Calculated properties

DFT (PBEsol) run on rhombohedral CdHg3Zn3Te7 (R3m, No. 160) finished: formation energy from the elements = -0.3 eV/atom